At the DFT-r2SCAN level, orthorhombic Mg5Ga6 in Cmmm, #65 shows a DOS at EF of 0.26 per eV per atom.

According to r2SCAN+U shifted to the HSE06 gap, monoclinic Li4MnW3O12 in P2, #3 has a direct optical absorption onset E_onset at 1 μm⁻¹ of 2.99 eV, a calculated blueshift of the absorption onset from the bandgap of 0.19 eV, a direct optical absorption onset E_onset at 10 μm⁻¹ of 4.75 eV, an α_direct at λ = 589 nm of 0.00 per μm and an ideal solar cell efficiency for a 0.5 μm thick absorber with direct absorption only of 4.1 %.

At the DFT-r2SCAN level, rhombohedral Y4N3S in R-3m, #166 shows a dNN(Y–N) of 2.37 Å and a dNN(Y–S) of 2.78 Å.

At the DFT-r2SCAN level, orthorhombic Rb2Np2O7 in Imma, #74 shows an electron effective mass for density of states calculations of 2.3 m₀, a CB effective density of states at 300 K of 8.8e+19 per cm³, an energy distance to the next-lowest conduction band with the same spin orientation of 0.01 eV, a spin splitting between the conduction band edges of 0.08 eV, a density of states effective mass of holes of 26 m₀ and an effective density of states in the valence band at 300 K of 3.3e+21 per cm³.